[DFT (PBE)] TaVN2 (Imm2, No. 44), -4.5% strain applied along the [010] axis: strain-induced change in total energy = 53.37 meV/atom, σ_uniaxial (tensile > 0) = -39.00 GPa
[MEAM (force field)] MnFe2Ni9 (P-3m1, No. 164), ε_biax = +1.5% in the (0001) plane, all other strains zero: strain-induced change in total energy = 6.392 meV/atom, mean in-plane normal stress in the tension-positive convention = 5.815 GPa
[MACE-MPA-0 (machine-learned potential)] HfZr2TiO8 (Pm, No. 6), ε_biax = -1.5% in the (010) plane, all other strains zero: strain-induced change in total energy = 5.834 meV/atom, mean in-plane normal stress in the tension-positive convention = -5.472 GPa
[DFT (PBEsol)] In4GaP3Sb2 (R3m), -0.75% biaxial strain in the (0001) plane: strain-induced change in total energy = 1.120 meV/atom, mean in-plane normal stress in the tension-positive convention = -0.826 GPa
[GFN1-xTB (tight binding)] Ga3P2As (P3m1), +2.25% uniaxial strain along [0001], other dimensions held: strain-induced change in total energy = 4.382 meV/atom, σ_uniaxial (tensile > 0) = 2.670 GPa
[DFT (PBE)] BaLaGaO4 (I4mm, No. 107), ε = +3% along [001], all other strain components zero: strain-induced change in total energy = 0.484 meV/atom
[SevenNet-l3i5 (machine-learned potential)] Nd2AlGaO6 (R-3, No. 148), ε_biax = +3% in the (0001) plane, all other strains zero: strain-induced change in total energy = 27.92 meV/atom, mean in-plane normal stress in the tension-positive convention = 12.36 GPa
[r2SCAN meta-GGA] TiWO5 (Pmn2_1, No. 31), +2% strain applied along the [010] axis: strain-induced change in total energy = 2.430 meV/atom, σ_uniaxial (tensile > 0) = 2.711 GPa
[EAM (force field)] Fe2CoPd (P4/mmm, No. 123), -1.2% (001) biaxial strain: strain-induced change in total energy = 0.415 meV/atom, mean in-plane normal stress in the tension-positive convention = -0.516 GPa
[PET-OMat-S (machine-learned potential)] MnP-type NiSi (Pnma), -1.6% biaxial strain in the (001) plane: strain-induced change in total energy = 5.290 meV/atom, mean in-plane normal stress in the tension-positive convention = -4.445 GPa
[SevenNet-0 (machine-learned potential)] Li2CdZnF6 (R3), +1.6% uniaxial strain along [11-20]: strain-induced change in total energy = 0.664 meV/atom, σ_uniaxial (tensile > 0) = 1.116 GPa
[PET-OMat-S (machine-learned potential)] VCrSe2 (C2/m, No. 12), ε = +2.4% along [010], all other strain components zero (remark: doubtful): strain-induced change in total energy = 3.148 meV/atom, σ_uniaxial (tensile > 0) = 2.197 GPa